As<sub>2</sub>Ga<sub>3</sub>InP<sub>2</sub> (P3m1)
functional: B1WC
theoretical minimum direct energy gap: 1.396 eV